First-principles data

compound	space group	system	functional	volume per atom [Å³/atom]
YTaTe4	P-6m2	at 1.5 GPa	MACE-MPA-0 (machine-learned potential)	30.0